We ran PET-MAD (a learned potential, unrelaxed) on substitutional Sb on Ge site 5 of plane 4, with 3 Ge and 1 Si nearest neighbors, in wide sample 6 of an amorphous Ti<sub>0.50</sub>(Si,Ge)0.50 contact to Si<sub>0.5</sub>Ge<sub>0.5</sub> and found that its segregation energy from the bulk is -0.0102 eV.
We ran r2SCAN (VASP, relaxed, spin orbit: False) on the In-doped a-Ti<sub>0.33</sub>(Si,Ge)0.67/Si<sub>0.5</sub>Ge<sub>0.5</sub> contact (sample 3, dopant on Ge site 3 in plane 1, next to 2 Ti, 1 Ge and 2 Si) and found that its segregation energy from the bulk is -1.17 eV, its shift of the electron barrier is 0.288 eV and its volume added by the dopant is 4.98 Å³.
When sample 6 of the Si/amorphous Ti<sub>0.50</sub>Si<sub>0.50</sub> junction with Si replaced by Se at site 4 of the film (neighbour shell of 6 Ti and 1 Si) is calculated with HSE06 + SOC, the segregation energy from the bulk is -2.78 eV and the shift of the electron barrier is -0.074 eV.
We ran r2SCAN (our DFT code, unrelaxed) on In for Si in plane 1 (site 1, with 3 Ti and 3 Si as neighbours) at a contact of amorphous Ti0.50Si0.50 on Si, sample 11 and found that its segregation energy from the bulk is -1.26 eV and its shift of the electron barrier is 0.0207 eV.
We ran HSE06 + SOC on P_Si at the a-Ti<sub>0.62</sub>(Si,Ge)0.38/Si<sub>0.5</sub>Ge<sub>0.5</sub> contact (sample 1, plane 1, site 3, neighbors: 2 Ti, 1 Ge, 2 Si) and found that its segregation energy from the bulk is -1.39 eV and its shift of the electron barrier is -0.205 eV.
When sample 1 of the Si/amorphous Ti<sub>0.50</sub>Si<sub>0.50</sub> junction with Si replaced by Al at site 5 of the film (neighbour shell of 5 Ti and 3 Si) is calculated with HSE06 + SOC, the segregation energy from the bulk is -1.22 eV and the shift of the electron barrier is -0.0377 eV.
We ran r2SCAN (VASP, relaxed) on the In dopant occupying Si site 4 in plane 2 of an amorphous Hf<sub>0.50</sub>Si<sub>0.50</sub> contact to Si (2 Hf and 4 Si nearest neighbors, sample 3) and found that its segregation energy from the bulk is -1.64 eV, its shift of the electron barrier is 0.0921 eV and its volume added by the dopant is 4.79 Å³.
We ran HSE06 + SOC on the As dopant occupying Si site 1 in plane 1 of an amorphous Ti<sub>0.50</sub>Si<sub>0.50</sub> contact to Si (3 Ti and 3 Si nearest neighbors, sample 11) and found that its segregation energy from the bulk is -0.922 eV and its shift of the electron barrier is -0.0202 eV.
We ran r2SCAN (VASP, relaxed) on silicon contacted by amorphous Ti<sub>0.50</sub>Si<sub>0.50</sub> (sample 10) with P in place of Si at site 1 of plane 5 (4 neighboring Si atoms) and found that its segregation energy from the bulk is -0.138 eV, its shift of the electron barrier is -0.681 eV and its volume added by the dopant is -1.14 Å³.
When Se for Si in plane 4 (site 1, with 1 Ge and 3 Si as neighbours) at a contact of amorphous Ti0.33(Si,Ge)0.67 on Si0.5Ge0.5, sample 4 is calculated with PET-MAD (a learned potential, unrelaxed), the segregation energy from the bulk is -0.017 eV.
When silicon contacted by amorphous Co<sub>0.50</sub>Si<sub>0.50</sub> (sample 3) with B in place of Si at site 1 of plane 4 (4 neighboring Si atoms) is calculated with r2SCAN (our DFT code, on VASP's structure), the segregation energy from the bulk is -0.213 eV and the shift of the electron barrier is 0.715 eV.
When silicon contacted by amorphous Ti<sub>0.50</sub>Si<sub>0.50</sub> (sample 12) with B in place of Si at site 1 of plane 2 (4 neighboring Si atoms) is calculated with PET-MAD (a learned potential, unrelaxed), the segregation energy from the bulk is -0.0491 eV.
We ran PET-MAD (a learned potential, unrelaxed) on substitutional S on Si site 5 (6 Ti and 2 Si neighbours) in plane 1 of the a-Ti<sub>0.50</sub>Si<sub>0.50</sub>/Si contact (wide sample 8) and found that its segregation energy from the bulk is -1.60 eV.
When sample 11 of the a-Ti<sub>0.50</sub>(Si,Ge)0.50/Si<sub>0.5</sub>Ge<sub>0.5</sub> contact stack with As in place of Ge in the film (site 11, coordination shell of 5 Ti, 2 Ge and 1 Si) is calculated with r2SCAN (VASP, relaxed), the segregation energy from the bulk is -1.59 eV, the shift of the electron barrier is 0.0795 eV and the volume added by the dopant is -9.01 Å³.
We ran PET-MAD (a learned potential, unrelaxed) on sample 17 of the Si/amorphous Ti<sub>0.50</sub>Si<sub>0.50</sub> junction with Si replaced by Sn at site 11 of the film (neighbour shell of 7 Ti and 2 Si) and found that its segregation energy from the bulk is 1.23 eV.
When Ga for Si in plane 4 (site 2, with 2 Ge and 2 Si as neighbours) at a contact of amorphous Ni0.50(Si,Ge)0.50 on Si0.5Ge0.5, sample 1 is calculated with r2SCAN (VASP, relaxed), the segregation energy from the bulk is -0.243 eV, the shift of the electron barrier is 0.623 eV and the volume added by the dopant is 0.609 Å³.